Crystal	System	Functional	Remark	Log10 of the uptake rate on Mo(110) over that on SiO2 (150 °C)	Log10 of the uptake rate on Mo(110) over that on SiO2 (250 °C)	Log10 of the uptake rate on Mo(110) over that on SiO2 (350 °C)
bare Mo(110) versus amorphous SiO2 with 4.1 OH per nm²	initial uptake of Mo(CO)6 with no inhibitor, precursor at 10 Pa	transition-state theory on rev-vdW-DF2//r²SCAN+rVV10 (no better than guessing on published processes)	this method missed its lab check on sticking probabilities; first steps on ideal surfaces, not a film's selectivity; one patch of a glass that a learned potential made; the slab has a lower form; this approach missed its lab check on selectivity; uptake on Mo(110) may be too high	11.6	10.3	9.3